Simulation summary

Ti₂Rh (space group I4/mmm) | HSE06 | DOS within ~0.4 eV of EF: 0.355 states/eV per atom
Cu₂MnSiSe₄ (space group I4̄2m), point defect Sb_Si, 1 of 4 replaced | r2SCANh (remark: doubtful: the moment doesn't fit the electron count, so bands are partly filled on this k-mesh) | computed largest energy gap near the Fermi level: 0.388 eV | computed occupied-unoccupied gap: 0.000 eV | net spin magnetization integrated over the cell: 19.5 Bohr magnetons | maximum local spin moment: 4.444 Bohr magnetons
Os₃O₆Br₅Cl (space group Fmm2) | r2SCAN+D3(BJ) (remark: doubtful: the average over energy may be far from the value at the Fermi level itself, and can even change the other way) | DOS within ~0.4 eV of EF: 0.668 states/eV per atom
Zr₂V₃W (space group R3̄m), neutral point defect v_V, 24 atoms per supercell, pure elements as reference | r2SCAN-L (remark: doubtful: it includes the strain energy of another functional's geometry) | E_f: 2.55 eV
Ge₃O₄ (space group Pbam), (010) surface plane, 12.5 Å thick film | LDA | electron affinity (EA): 4.13 eV
ordered Cd₀.₂Zn₀.₈S₀.₂Se₀.₈ (space group I4̄m2), (100) surface plane, 4.0 Å thick film | HSE06 | computed E_gap: 3.04 eV
Ta2Fe3Ga (space group P63/mmc) | SevenNet-l3i5 (machine-learned potential) | stiffness matrix element C44: 27.98 GPa | νH: 0.376 | longitudinal wave velocity of the polycrystalline aggregate: 4.472 km/s | vt (polycrystal): 1.995 km/s | Debye characteristic temperature from elastic data: 280.9 K
TiRhPtZn (space group I4̄m2), (100) surface plane, 4.0 Å thick film | HSE06 (remark: doubtful) | WF: 4.64 eV
Ga8Al4AsPSb10 (space group Cm) | PET-OMAD-S (machine-learned potential) | E_form: -0.13 eV atom⁻¹
BaBi₂O₆ (space group P3̄1m), (112̄0) surface plane, 11.2 Å thick film | mBEEF (remark: doubtful: it includes the strain energy of another functional's geometry) | surface energy γ: 0.86 J/m^2
PdNi₂B (space group Cmcm) | HSE06 (remark: doubtful: it includes the strain energy of another functional's geometry) | E_form: -0.19 eV atom⁻¹
LaAg₂Al₂ (space group P4/nmm), neutral point defect V_Ag (5-fold site), 40 atoms per supercell, pure elements as reference | HSE06 (remark: doubtful: it includes the strain energy of another functional's geometry) | E_f: 0.86 eV
Ta₃WMo (space group C2/m) | EAM (force field) | incompressibility: 221 GPa
ScZn3GaO6 (space group R3m), neutral O vacancy (site 1 of 6), 33-atom cell | HSE12 | computed largest energy gap near the Fermi level: 3.306 eV | computed occupied-unoccupied gap: 3.306 eV
MgTaGe, (001) film, thickness ≈ 14 Å, indices referred to the ordered cell, Al substituted for the outermost Mg | PBEsol | DOS within ~0.2 eV of EF: 0.494 states/eV per atom
RuCo₂CuAl₄ (space group I4/mmm), (100) surface plane, 3.9 Å thick film | PBEsol | surface energy γ: 2.31 J/m^2
MgZn₅Te₆ (space group P3m1), point defect Sb_Te (site 5 of 6), 1 of 18 replaced | PBEsol (remark: doubtful) | net spin magnetization integrated over the cell: 0.331 Bohr magnetons | maximum local spin moment: 0.047 Bohr magnetons
La₂MnRh₄B₄ (space group C2/m) | MACE-MPA-0 (machine-learned potential) | cell volume per atom: 14.4 Å³/atom
Ba₂LaAu (space group P4mm), (110) surface plane, 13.8 Å thick film | PBEsol | WF: 2.42 eV
RbAmCO5 (space group P63/mmc) | HSE06 | maximum local spin moment: 3.460 Bohr magnetons
InGaBAs₃ (space group Imm2), point defect Ge_As (next to 2 B), 1 of 15 replaced | r²SCAN | computed occupied-unoccupied gap: 0.000 eV
Y₂PdAg (space group P4/mmm), (110) surface plane, 19.8 Å thick film | r²SCAN (remark: doubtful) | DOS within ~0.2 eV of EF: 0.671 states/eV per atom
Ca₂Au₂Zn (space group P4/mbm) | PET-MAD-S 1.6 (machine-learned potential) | incompressibility: 53 GPa
TiRh2Si (space group I4/mmm), neutral Si vacancy, 32-atom cell | HSE12s | DOS within ~0.4 eV of EF: 0.272 states/eV per atom